Computed values

| Formula | Case | Method | Remark | Si 2p3/2 core-level binding energy (CLBE, from the surface's pre-adsorption vacuum level, aligned to one measured peak) [eV] | Silicon 2p3/2 core-electron binding energy shift (ΔCEBE) from the same level in the substrate [eV] | Initial-state term of ΔE_B(Si 2p3/2) relative to the substrate line [eV] | ΔBE_final(Si 2p3/2) vs. substrate peak [eV] |
|---|---|---|---|---|---|---|---|
| hydrogen-passivated Si(111) surface with one H per outermost Si atom | surface Si atom (bonded to 3 Si, and to O of the adsorbate; level with the adsorbate-free surface's top heavy atom) beside reacted hexafluoroacetylacetone (enol) (turned into C5H3F6O2 (with H from the slab, on Si)), coverage 0.87 per nm² | r2SCAN ΔSCF on r2SCAN+rVV10 geometries | its lab check passed, but had no case like this; other products may be lower | 104.94 | 0.95 | 0.64 | 0.31 |